Calculated properties

Task: estimate the DFT-r2SCAN result for KNiUS3 (Cmcm, #63).
Answer: DOS(E_F) (with SOC) 0.29 per eV per atom

Task: estimate the DFT-r2SCAN result for Hf3SnCN (P-3m1, #164).
Answer: 450 nm reflectance 50 %, 550 nm reflectance 56 %, 633 nm reflectance 59 % and 650 nm reflectance 60 %

Q: What does DFT-r2SCAN give for SrCo2GeAs (I4mm)?
A: The orbital-resolved DOS at E_F for Sr 4d (eV⁻¹ per Sr atom) is 0.23, the orbital-resolved DOS at E_F for Co 3d (eV⁻¹ per Co atom) is 0.65, the orbital-resolved DOS at E_F for Ge 4s (eV⁻¹ per Ge atom) is 0.032, the orbital-resolved DOS at E_F for Ge 4p (eV⁻¹ per Ge atom) is 0.22, the orbital-resolved DOS at E_F for As 4s (eV⁻¹ per As atom) is 0.022 and the orbital-resolved DOS at E_F for As 4p (eV⁻¹ per As atom) is 0.24.

Task: estimate the DFT-r2SCAN result for HoCu4Ag (F-43m, #216).
Answer: stiffness coefficient c11 183 GPa, stiffness coefficient c12 92.8 GPa and stiffness coefficient c44 42.8 GPa

Task: estimate the DFT-r2SCAN result for NbV2Ru (P4/mmm, #123).
Answer: Im ε_inter at ħω = 0.5 eV 78, Im ε_inter at ħω = 0.75 eV 61, Im ε_inter at ħω = 1 eV 55, Im ε_inter at ħω = 1.25 eV 50, Im ε_inter at ħω = 1.5 eV 53 and Im ε_inter at ħω = 2 eV 32

Q: What does r2SCAN+rVV10 give for ReNClF5 (P2_1/m, #11)?
A: The average atomic basin volume of rhenium from Bader analysis is 8.9 Å^3, the average atomic basin volume of nitrogen from Bader analysis is 12.7 Å^3, the average atomic basin volume of chlorine from Bader analysis is 24.3 Å^3 and the average atomic basin volume of fluorine from Bader analysis is 15.1 Å^3.

Task: estimate the r2SCAN+rVV10 result for InAsSe (Pnma, #62).
Answer: stiffness coefficient c44 22.8 GPa, stiffness coefficient c55 2.2 GPa and stiffness coefficient c66 21.3 GPa

Task: estimate the r2SCAN+rVV10 shifted to the HSE06 gap result for CsAuThTe3 (Cmcm, #63).
Answer: calculated offset of the absorption onset above the band gap 0.53 eV, absorption threshold for vertical transitions at α = 10 μm⁻¹ 2.66 eV, optical absorption coefficient for vertical transitions at a wavelength of 589 nm 1.0 per μm and theoretical maximum power conversion efficiency of a 0.5 μm thick solar cell from direct absorption 18.6 %

Q: What does DFT-r2SCAN give for Ti5TaFe6 (Cmmm)?
A: The orbital-resolved DOS at E_F for Ti 3d (eV⁻¹ per Ti atom) is 0.30, the orbital-resolved DOS at E_F for Ta 5d (eV⁻¹ per Ta atom) is 0.36 and the orbital-resolved DOS at E_F for Fe 3d (eV⁻¹ per Fe atom) is 0.52.

Q: What does r2SCAN+rVV10 give for La4As2N2Se (C2/m, #12)?
A: The occupation n_4p per As atom is 3.7, the arsenic 4p band centre (filled states only, Fermi level at zero) is -2.39 eV, the occupation n_2p per N atom is 3.8, the nitrogen 2p band centre (filled states only, Fermi level at zero) is -2.25 eV, the occupation n_4p per Se atom is 4.6 and the selenium 4p band centre (filled states only, Fermi level at zero) is -3.35 eV.

Task: estimate the r2SCAN+rVV10 result for ErOBr (P4/nmm).
Answer: hole effective mass in the ab plane 2.2 mₑ and m_h* (∥ c) 1.1 mₑ

Q: What does DFT-r2SCAN give for NiRhSn4 (P4/mmm)?
A: The occupation n_3d per Ni atom is 8.9, the nickel 3d band centre (filled states only, Fermi level at zero) is -2.18 eV, the occupation n_4d per Rh atom is 8.5, the rhodium 4d band centre (filled states only, Fermi level at zero) is -2.87 eV, the occupation n_5s per Sn atom is 1.4 and the tin 5s band centre (filled states only, Fermi level at zero) is -7.85 eV.

Q: What does DFT-r2SCAN give for Sr2EuAmO6 (P2_1/c, #14)?
A: The avg. Bader charge (Sr) is 1.61 e, the avg. Bader charge (Eu) is 2.04 e, the avg. Bader charge (Am) is 2.40 e and the avg. Bader charge (O) is -1.28 e.

Q: What does DFT-r2SCAN give for Sr3ZnPtO6 (R-3c, #167)?
A: The bulk modulus K is 121 GPa.

Q: What does DFT-r2SCAN give for Ce2Ru2Pb (Cmmm, #65)?
A: The V_zz(Ru) is -16.1 ×10²¹ V/m², the η_Q(Ru) is 0.32, the magnitude of the Ru quadrupole coupling constant is 179 MHz, the maximum ruthenium nuclear quadrupole resonance (NQR) frequency is 52.5 MHz, the V_zz(Pb) is -48.9 ×10²¹ V/m² and the η_Q(Pb) is 0.07.

Q: What does DFT-r2SCAN give for GdPa2O6 (Immm, #71)?
A: The Im ε_inter at ħω = 0.5 eV is 9.0, the Im ε_inter at ħω = 0.75 eV is 5.4, the Im ε_inter at ħω = 1 eV is 1.5, the Im ε_inter at ħω = 1.25 eV is 0.70, the Im ε_inter at ħω = 1.5 eV is 0.46 and the Im ε_inter at ħω = 2 eV is 0.29.

Task: estimate the DFT-r2SCAN result for Ca2SnGe (Amm2, #38).
Answer: stiffness coefficient c11 94.2 GPa, stiffness coefficient c12 23.2 GPa, stiffness coefficient c13 26.6 GPa, stiffness coefficient c22 88.5 GPa, stiffness coefficient c23 22.1 GPa and stiffness coefficient c33 89.6 GPa

Q: What does r2SCAN+U give for iron(III) selenate (Fe2(SeO4)3) (R-3, #148)?
A: The bulk modulus K is 47 GPa.

Q: What does DFT-r2SCAN give for LiNb2O5 (Cmcm, #63)?
A: The spectral position of the reflectivity minimum is 520 nm and the dip reflectance is 6 %.

Q: What does DFT-r2SCAN give for ScHfRuCu (P4mm, #99)?
A: The abs. cross section per particle volume (small sphere in water, 400–700 nm) is 16 μm²/μm³ and the abs. cross section per particle volume (small sphere in water, 700–1350 nm) is 6.3 μm²/μm³.

Task: estimate the DFT-r2SCAN result for Mg3Ta2Al18 (Fd-3m).
Answer: Im ε_inter at ħω = 3 eV 22 and Im ε_inter at ħω = 5 eV 6.2

Task: estimate the r2SCAN+rVV10 result for Rb3Se2S (P-62m, #189).
Answer: energy above the convex hull 8 meV per atom, cohesive energy per atom 2.93 eV per atom and density ρ 3.37 g/cm3

Task: estimate the DFT-r2SCAN result for FeNi5Pd12 (Cmmm, #65).
Answer: NN Ni–Pd separation 2.57 Å and NN Fe–Pd separation 2.59 Å

Task: estimate the DFT-r2SCAN result for Ba2NiCuP2 (P-6m2, #187).
Answer: G-modulus 38.1 GPa, elastic modulus 96.6 GPa, Poisson ratio 0.27, density ρ 5.60 g/cm3, bulk modulus 68.9 GPa and elastic anisotropy (universal index) 0.02